Computed values

PdPtHg₂ (space group P4/mmm, tetragonal) by r2SCAN → formation energy from the elements -0.12 eV per atom
GaAlO₃ (space group Pna2₁, orthorhombic) by HSE06 → formation energy from the elements -2.54 eV per atom